Simulation summary

Ba2NiLi (space group R3m); PET-OMat-S (machine-learned potential) (remark: without LO-TO splitting); top zone-centre optical mode 321 1/cm